| compound | case | method | remark | quadrupole coupling C_Q of ¹⁷O [MHz] | field-gradient asymmetry η |
|---|---|---|---|---|---|
| amorphous form of InGaZnO4 | O atom (bonded to 1 In, 1 Ga and 1 Zn; 3.44 Å from the defect) at an O vacancy (charge +2; the missing O was bonded to 2 In and 2 Zn; nearest metals Zn at 2.2 Å, In at 2.3 Å, In at 2.4 Å, Zn at 2.5 Å and Zn at 3.4 Å) | r2SCAN | such values missed their lab check; a learned potential made the glass | 5.55 | 0.88 |